With HSE06-D3(BJ)//r²SCAN+rVV10 with a CCSD(T) cluster correction, we obtain for the reaction N-H* + SiCl4 → N-SiCl3* + HCl (first ligand exchange) on α-cristobalite SiO2(101) functionalized with 4.9 NH2 groups per square nanometer (lateral cell size 1.63 nm²) (remark: not checked against measurements; the surface is metastable, as it has a lower form) an adsorption energy E_ads of the reactant (negative = exothermic) of -0.42 eV, a reaction energy from separated reactants to separated products of -0.26 eV, a ΔE_rxn from separated reactants to products still adsorbed on the surface of -0.42 eV and a ΔE for desorption of the volatile product of 0.15 eV.